ordered InSbSe1.5Te1.5 (#1), 2D sheet, 2-layer stack / LDA / density of states within about 0.2 eV of the Fermi level: 0.298 states/eV per atom
PbYbLi (#187), (11-20)-oriented surface, film 4.8 angstroms in thickness / HSE06 / density of states within about 0.2 eV of the Fermi level: 0.588 states/eV per atom